Simulation summary

With HSE06+D3, we obtain for a freestanding sheet of monoclinic Hf₂ZrTiSe₈ [P2, no. 3] (1 layer) an electron affinity χ of 5.06 eV.

With r2SCAN, we obtain for a (010)-oriented film of AcLaS₄ (about 8 Å thick (on the ordered crystal's own axes), with Y for the outermost Ac) an electron affinity χ of 3.26 eV.

Calculations on the (010) monoclinic Li₃AlGa₂O₆ surface [Cm, no. 8] (4.6 Å film) with HSE12 yield an electron affinity χ of 3.10 eV.

With r²SCAN+rVV10, we obtain for the (112̄0) trigonal YCu₃P₂ surface [P3̄m1, no. 164] (3.9 Å film) an electron affinity χ of 4.03 eV.

Calculations on the (100) orthorhombic CsPbBr₃ surface [Cmcm, no. 63] (8.9 Å film) with LDA yield an electron affinity χ of 3.16 eV.

Calculations on the (010) monoclinic CdZn₃S₃Te surface [Cm, no. 8] (7.9 Å film) with HSE06 yield an electron affinity χ of 3.33 eV.

Calculations on the (100) monoclinic Al₃PAs₂ surface [C2, no. 5] (5.9 Å film) with HSE06 yield an electron affinity χ of 4.91 eV.

Calculations on the (112̄0) rhombohedral CsBiSTe surface [R3m, no. 160] (6.5 Å film) with PBEsol yield an electron affinity χ of 3.55 eV.